With r2SCAN + harmonic transition-state theory, we obtain for a regular As-As bond near the Al₂O₃/As-terminated GaAs(001) interface (1.0 Å into the GaAs from interface 1, the upper As-terminated (001) face of GaAs against Al2O3, total charge 0, reaction: As-As + H2 → As-H + H-As) (remark: one path at one site in one model; only H's modes are counted, with one too many at the saddle; no tunnelling; not checked against measurements) a factor by which the forward reaction is faster with hydrogen than with deuterium at 125 °C of 1.7, a factor by which the forward reaction is faster with hydrogen than with deuterium at 400 °C of 1.4, a kH/kD for the reverse reaction at 125 °C of 1.2 and a kH/kD for the reverse reaction at 400 °C of 1.1.
Calculations on a Zn atom (neighbours O at 1.95, 1.96 and 1.99 Å; nearest metal Zn at 2.86 Å; 1.92 Å from the defect) at an O vacancy (charge +1; the missing O was bonded to 1 Ga and 3 Zn; nearest metals Ga at 1.7 Å, Zn at 1.9 Å, Zn at 2.2 Å, Zn at 2.7 Å and Zn at 3.3 Å) in amorphous Ga-Zn oxide (Ga:Zn = 1:5) with HSE06 on r2SCAN geometries (remark: a learned potential made the glass; the structure isn't a minimum in HSE06; this form is never the stable one in HSE06) yield an integrated s spin density within the atom's PAW sphere of 0.041 electrons, a spin-up minus spin-down p occupancy of the atom's PAW sphere of 0.047 electrons and a d component of the site-projected spin magnetisation (PAW sphere) of 0.007 electrons.
With r2SCAN+rVV10, we obtain for a freestanding rutile-type TiO₂ (P42/mnm) nanosheet with (100) faces and a thickness of 6 cation layers (uncapped, biaxial strain: +2%) (remark: not checked against measurements) a CN_eff (cation layer 1 from the surface, two-face average) of 4.3, a CN_eff (cation layer 2 from the surface, two-face average) of 5.6 and a CN_eff (cation layer 3 from the surface, two-face average) of 5.7.
Calculations on initially bare Ge(100), with buckled dimers (p(2×2)), after adsorbing 3.1 Cl per nm² (1.28 nm² cell) with HSE06//r2SCAN+rVV10 (remark: r2SCAN+rVV10 missed its lab check on level shifts) yield an Ev of the slab relative to E_vac of -6.07 eV and a vacuum-aligned CBM energy of the slab of -4.96 eV.